DFT results

Q: What does ωB97M-V//ωB97X-D3(BJ) give for gaseous MoH(CO)3 (name: tricarbonylhydridomolybdenum)?
A: The Mo 4d share of the orbital emptied by vertical ionization is 46 %, the C 2p share of the orbital emptied by vertical ionization is 16 %, the H 1s share of the orbital emptied by vertical ionization is 16 %, the O 2p share of the orbital emptied by vertical ionization is 14 % and the root-mean-square radius of the orbital emptied by vertical ionization is 1.9 Å.